First-principles data

* Pb₃SnZnTe₅ in R3m: r2SCAN0 (remark: doubtful) calculated electronic band gap 0.75 eV
* V₂Pd₃ in I4/mmm, uniaxial [110] strain of -1.5%: BLYP D(E) averaged from about 0.2 eV below to about 0.2 eV above E_F 1.047 states/eV per atom
* SnSTe in Pm, Pm chemical order, 43% hetero-pairs: OFR2 (remark: doubtful: a label or description may not fit the structure that was computed) D(E) averaged from about 0.4 eV below to about 0.4 eV above E_F 0.259 states/eV per atom
* La2Ir3RhGe4 in P-4m2, at 20 GPa: PBEsol (remark: doubtful: the k-mesh, or the interpolation on it, may be too coarse) D(E) averaged from about 0.2 eV below to about 0.2 eV above E_F 0.538 states/eV per atom
* AgInSeTe in R3m: PBEsol D(E) averaged from about 0.2 eV below to about 0.2 eV above E_F 0.276 states/eV per atom
* Sc₃MnPd₄ in P4/mmm: MACE-MPA-0 (machine-learned potential) second-order elastic constant C11 77.62 GPa, second-order elastic constant C12 81.91 GPa, second-order elastic constant C13 77.22 GPa, second-order elastic constant C33 130.0 GPa, second-order elastic constant C44 43.58 GPa
* NaLi₂MoO₄ in I4̄: PBEsol strong-absorption onset (α = 10 μm⁻¹) 4.470 eV, reflectivity R(λ = 589 nm) 10.01 %, refractive index n (λ = 589 nm) 1.923, optical extinction coefficient at a wavelength of 589 nm 0.059, refractive index n (λ = 193 nm) 2.296, optical extinction coefficient at a wavelength of 193 nm 0.761
* chalcopyrite copper gallium diselenide, (110) biaxial strain, ε = -1.6%: PBEsol median ħω of optical transitions 3.259 eV, strain-induced change in total energy 4.637 meV per atom, half-trace of the in-plane stress tensor (compression negative) -2.110 GPa